Simulation summary

Task: estimate the LAK on r2SCAN geometries result for an In atom (bonded to 5 O at 2.05 to 2.21 Å) in amorphous InGaZnO4 of low density (4.75 g/cm³) (defect-free, quenched sample 1) (remark: such values missed their lab check, which had only other elements; a learned potential made the glass).
Answer: ¹¹⁵In quadrupolar coupling constant C_Q 302 MHz